Bis(tert-butylimido)bis(dimethylamido)molybdenum adsorbed on a full inhibitor layer of bis(dimethylamino)dimethylsilane (bound by SiMe2(NMe2)2 + H* → SiC4H12N* + C2H7N; 2.1 per nm²) on amorphous SiO2 with 4.1 OH per 100 Å² of surface (cell footprint 1.45 nm²) was studied in transition-state theory on HSE06-D3(BJ)//r²SCAN+rVV10 (remark: not checked against measurements; one patch of a glass that a learned potential made; the slab has a lower form; with estimated vibrations), where its decadic logarithm of the molecular desorption rate constant in s⁻¹ at 150 °C equals 10.7 and its decadic logarithm of the molecular desorption rate constant in s⁻¹ at 250 °C equals 12.5. Within PBEsol ΔSCF on r²SCAN+rVV10 geometries, a Cl atom (bonded to Ga of the surface; accepting 2 H bonds from O) of reacted SiCl4 (split into Cl3Si (on O) and Cl (on Ga)) on a-InGaZnO4 functionalized with OH at 6.9 groups/nm² (adsorbed at a surface density of 0.86 × 10¹⁴ per cm²) (remark: not checked against measurements; one small patch, and a learned potential made the glass; the surface is metastable, as it has a lower form; other products may be lower) is found to have a Cl 2p3/2 core-level shift with respect to Si-bound Cl in gaseous SiCl4 of -3.64 eV.